DFT results

At the r2SCAN level, Eu2LiGe3 in Pnnm, orthorhombic shows a Eu 5d PDOS per atom integrated over occupied states of 1.6, a band center ε_5d − EF of occupied Eu states of -2.81 eV, a Eu 4f PDOS per atom integrated over occupied states of 6.8, a band center ε_4f − EF of occupied Eu states of -0.30 eV, a Ge 4s PDOS per atom integrated over occupied states of 1.3 and a band center ε_4s − EF of occupied Ge states of -8.38 eV. At the r2SCAN+rVV10 level, rock-salt lanthanum monoselenide shows a La 5d PDOS per atom integrated over occupied states of 2.1, a La 4f PDOS per atom integrated over occupied states of 0.2, a band center ε_4f − EF of occupied La states of -2.22 eV, a Se 4p PDOS per atom integrated over occupied states of 4.4 and a band center ε_4p − EF of occupied Se states of -4.47 eV. At the r2SCAN level, Ag6ZnGa5 in C2/m shows an Ag 4d PDOS per atom integrated over occupied states of 9.8, a band center ε_4d − EF of occupied Ag states of -5.35 eV, a Zn 3d PDOS per atom integrated over occupied states of 10, a band center ε_3d − EF of occupied Zn states of -7.74 eV, a Ga 4s PDOS per atom integrated over occupied states of 1.3 and a band center ε_4s − EF of occupied Ga states of -6.10 eV. At the r2SCAN level, La5RuPt2 in C2/m shows a Pt 5d PDOS per atom integrated over occupied states of 8.9 and a band center ε_5d − EF of occupied Pt states of -3.79 eV. At the r2SCAN level, Ni2Pd4As3 in Amm2 shows an As 4p PDOS per atom integrated over occupied states of 3.6 and a band center ε_4p − EF of occupied As states of -5.09 eV. According to r2SCAN, TlRu(SO4)2 in C2/m has a Tl 6s PDOS per atom integrated over occupied states of 2.0, a thallium 6s band centre (filled states only, valence band top at zero) of -3.60 eV, a Tl 6p PDOS per atom integrated over occupied states of 0.4, a thallium 6p band centre (filled states only, valence band top at zero) of -5.59 eV, a Ru 4d PDOS per atom integrated over occupied states of 6.2 and a ruthenium 4d band centre (filled states only, valence band top at zero) of -2.29 eV. At the r2SCAN level, AuSbOSe in P21, monoclinic shows an O 2p PDOS per atom integrated over occupied states of 5.0, an oxygen 2p band centre (filled states only, valence band top at zero) of -4.35 eV, a Se 4p PDOS per atom integrated over occupied states of 4.5 and a selenium 4p band centre (filled states only, valence band top at zero) of -2.83 eV. According to r2SCAN, LaScO3 in R-3c has a La 5d PDOS per atom integrated over occupied states of 1.2, a lanthanum 5d band centre (filled states only, valence band top at zero) of -2.23 eV, a La 4f PDOS per atom integrated over occupied states of 0.2, a lanthanum 4f band centre (filled states only, valence band top at zero) of -1.40 eV, a Sc 3d PDOS per atom integrated over occupied states of 1.2 and a scandium 3d band centre (filled states only, valence band top at zero) of -2.31 eV. According to r2SCAN, Zr2Pd9Ag in P4/mmm has a Zr 4d PDOS per atom integrated over occupied states of 2.7, a band center ε_4d − EF of occupied Zr states of -3.09 eV, a Pd 4d PDOS per atom integrated over occupied states of 9.3, a band center ε_4d − EF of occupied Pd states of -2.76 eV, an Ag 4d PDOS per atom integrated over occupied states of 9.8 and a band center ε_4d − EF of occupied Ag states of -4.13 eV. According to r2SCAN, Mg14FeSb in P-6m2 has a Fe 3d PDOS per atom integrated over occupied states of 6.7, a band center ε_3d − EF of occupied Fe states of -2.99 eV, a Sb 5s PDOS per atom integrated over occupied states of 1.9, a band center ε_5s − EF of occupied Sb states of -9.80 eV, a Sb 5p PDOS per atom integrated over occupied states of 4.7 and a band center ε_5p − EF of occupied Sb states of -3.46 eV. At the r2SCAN level, Ag3Ce2LiS6 in C2/m, monoclinic shows an Ag 4d PDOS per atom integrated over occupied states of 9.8, a silver 4d band centre (filled states only, valence band top at zero) of -3.27 eV, a Ce 5d PDOS per atom integrated over occupied states of 2.1, a Ce 4f PDOS per atom integrated over occupied states of 1.1, a cerium 4f band centre (filled states only, valence band top at zero) of -1.16 eV and a S 3p PDOS per atom integrated over occupied states of 4.7. According to r2SCAN, Hf6NbAl5 in Cmmm has a Hf 5d PDOS per atom integrated over occupied states of 3.1, a band center ε_5d − EF of occupied Hf states of -1.96 eV, a Nb 4d PDOS per atom integrated over occupied states of 4.4, a band center ε_4d − EF of occupied Nb states of -1.68 eV, an Al 3p PDOS per atom integrated over occupied states of 2.3 and a band center ε_3p − EF of occupied Al states of -2.86 eV. According to r2SCAN+rVV10, C6H5HgN5S2 in C2/c has a Hg 5d PDOS per atom integrated over occupied states of 9.9, a mercury 5d band centre (filled states only, valence band top at zero) of -5.79 eV, a C 2p PDOS per atom integrated over occupied states of 2.4, a carbon 2p band centre (filled states only, valence band top at zero) of -4.96 eV, a N 2p PDOS per atom integrated over occupied states of 3.8 and a nitrogen 2p band centre (filled states only, valence band top at zero) of -3.93 eV. According to r2SCAN, barium germanate in P-1, triclinic has an O 2p PDOS per atom integrated over occupied states of 5.2 and an oxygen 2p band centre (filled states only, valence band top at zero) of -1.62 eV. According to r2SCAN, RhLaSr2O6 in P21/c, monoclinic has an O 2p PDOS per atom integrated over occupied states of 4.9 and a band center ε_2p − EF of occupied O states of -2.66 eV. According to r2SCAN+rVV10, Rb2CaThS4 in P2/m has a Rb 4p PDOS per atom integrated over occupied states of 6.0, a rubidium 4p band centre (filled states only, valence band top at zero) of -10.01 eV, a Th 6d PDOS per atom integrated over occupied states of 2.3, a Th 5f PDOS per atom integrated over occupied states of 0.6, a thorium 5f band centre (filled states only, valence band top at zero) of -0.87 eV and a S 3p PDOS per atom integrated over occupied states of 5.0.